[r²SCAN] SrMgAuSn2 (#119), 197Au Mössbauer spectrum: electric quadrupole splitting at the gold nucleus = -0.52 mm/s, EFG tensor eigenvalue V_zz for Au = -4.92 ×10²¹ V/m², EFG asymmetry parameter η at the Au site = 0.00
[r²SCAN] La3AuZn (#63), 197Au Mössbauer spectrum: electric quadrupole splitting at the gold nucleus = -0.23 mm/s, EFG tensor eigenvalue V_zz for Au = -2.17 ×10²¹ V/m², EFG asymmetry parameter η at the Au site = 0.31
[r²SCAN] Y2Pd3AuSi4 (#115), 197Au Mössbauer spectrum: electric quadrupole splitting at the gold nucleus = -0.78 mm/s, EFG tensor eigenvalue V_zz for Au = -7.38 ×10²¹ V/m², EFG asymmetry parameter η at the Au site = 0.00
[r²SCAN] CaRhIrAs2 (I-4m2), 193Ir Mössbauer spectrum: electric quadrupole splitting at the iridium nucleus = 0.60 mm/s, EFG tensor eigenvalue V_zz for Ir = 3.86 ×10²¹ V/m², EFG asymmetry parameter η at the Ir site = 0.00
[r²SCAN] Nd2AuP2O (#12), 197Au Mössbauer spectrum: electric quadrupole splitting at the gold nucleus = 6.00 mm/s, EFG tensor eigenvalue V_zz for Au = 55.7 ×10²¹ V/m², EFG asymmetry parameter η at the Au site = 0.32
[r²SCAN] Zr6AgAu (#139), 197Au Mössbauer spectrum: electric quadrupole splitting at the gold nucleus = -1.80 mm/s, EFG tensor eigenvalue V_zz for Au = -17.0 ×10²¹ V/m², EFG asymmetry parameter η at the Au site = 0.00
[r²SCAN] IrPd4In5 (#123), 193Ir Mössbauer spectrum: electric quadrupole splitting at the iridium nucleus = 0.05 mm/s
[r²SCAN] PdAu2Ge4 (#10), 197Au Mössbauer spectrum: electric quadrupole splitting at the gold nucleus = 1.21 mm/s, EFG tensor eigenvalue V_zz for Au = 10.2 ×10²¹ V/m², EFG asymmetry parameter η at the Au site = 0.88
[r²SCAN] CoPdPtAu (#99), 197Au Mössbauer spectrum: electric quadrupole splitting at the gold nucleus = 0.08 mm/s, EFG tensor eigenvalue V_zz for Au = 0.78 ×10²¹ V/m², EFG asymmetry parameter η at the Au site = 0.00
[r²SCAN+rVV10] BiIrF8 (#11), 193Ir Mössbauer spectrum: electric quadrupole splitting at the iridium nucleus = 5.19 mm/s, EFG tensor eigenvalue V_zz for Ir = 33.7 ×10²¹ V/m², EFG asymmetry parameter η at the Ir site = 0.03
[r²SCAN] Ta3IrN (#63), 193Ir Mössbauer spectrum: electric quadrupole splitting at the iridium nucleus = 5.17 mm/s, EFG tensor eigenvalue V_zz for Ir = 32.6 ×10²¹ V/m², EFG asymmetry parameter η at the Ir site = 0.42
[r²SCAN] Ti3MoIr2 (#65), 193Ir Mössbauer spectrum: electric quadrupole splitting at the iridium nucleus = 2.83 mm/s, EFG tensor eigenvalue V_zz for Ir = 18.4 ×10²¹ V/m², EFG asymmetry parameter η at the Ir site = 0.03
[r²SCAN] IrCuIn4 (#123), 193Ir Mössbauer spectrum: electric quadrupole splitting at the iridium nucleus = -0.20 mm/s, EFG tensor eigenvalue V_zz for Ir = -1.33 ×10²¹ V/m², EFG asymmetry parameter η at the Ir site = 0.00
[r²SCAN] Ag5AuGa2 (Immm), 197Au Mössbauer spectrum: electric quadrupole splitting at the gold nucleus = -1.23 mm/s, EFG tensor eigenvalue V_zz for Au = -11.5 ×10²¹ V/m², EFG asymmetry parameter η at the Au site = 0.26
[r²SCAN] DyAuGe (#186), 197Au Mössbauer spectrum: electric quadrupole splitting at the gold nucleus = 1.94 mm/s, EFG tensor eigenvalue V_zz for Au = 18.3 ×10²¹ V/m², EFG asymmetry parameter η at the Au site = 0.00
[r²SCAN] IrPt2B2 (#12), 193Ir Mössbauer spectrum: electric quadrupole splitting at the iridium nucleus = -0.44 mm/s, EFG tensor eigenvalue V_zz for Ir = -2.85 ×10²¹ V/m², EFG asymmetry parameter η at the Ir site = 0.20
[r²SCAN] Na6Au2Ga (#166), 197Au Mössbauer spectrum: electric quadrupole splitting at the gold nucleus = -0.47 mm/s, EFG tensor eigenvalue V_zz for Au = -4.44 ×10²¹ V/m², EFG asymmetry parameter η at the Au site = 0.00
[r²SCAN+rVV10] Ba2AuBi3 (#25), 197Au Mössbauer spectrum: electric quadrupole splitting at the gold nucleus = 2.90 mm/s, EFG tensor eigenvalue V_zz for Au = 25.3 ×10²¹ V/m², EFG asymmetry parameter η at the Au site = 0.70
[r²SCAN] BaPdAuAl2 (#129), 197Au Mössbauer spectrum: electric quadrupole splitting at the gold nucleus = -0.12 mm/s, EFG tensor eigenvalue V_zz for Au = -1.13 ×10²¹ V/m², EFG asymmetry parameter η at the Au site = 0.00
[r²SCAN] CoGeIrO6 (#163), 193Ir Mössbauer spectrum: electric quadrupole splitting at the iridium nucleus = 1.34 mm/s, EFG tensor eigenvalue V_zz for Ir = 8.61 ×10²¹ V/m², EFG asymmetry parameter η at the Ir site = 0.25
[r²SCAN] K2Ir(NH3)Cl5 (#62), 193Ir Mössbauer spectrum: electric quadrupole splitting at the iridium nucleus = -1.97 mm/s, EFG tensor eigenvalue V_zz for Ir = -12.8 ×10²¹ V/m², EFG asymmetry parameter η at the Ir site = 0.09
[r²SCAN] Sr3YIrO6 (R-3c), 193Ir Mössbauer spectrum: electric quadrupole splitting at the iridium nucleus = 0.84 mm/s, EFG tensor eigenvalue V_zz for Ir = 5.46 ×10²¹ V/m², EFG asymmetry parameter η at the Ir site = 0.00
[r²SCAN+rVV10] NaTlAu2Te2 (P-3m1), 197Au Mössbauer spectrum: electric quadrupole splitting at the gold nucleus = 3.65 mm/s, EFG tensor eigenvalue V_zz for Au = 34.4 ×10²¹ V/m², EFG asymmetry parameter η at the Au site = 0.00
[r²SCAN] Yb3AuIn3Ge2 (#189), 197Au Mössbauer spectrum: electric quadrupole splitting at the gold nucleus = -0.21 mm/s, EFG tensor eigenvalue V_zz for Au = -1.99 ×10²¹ V/m², EFG asymmetry parameter η at the Au site = 0.00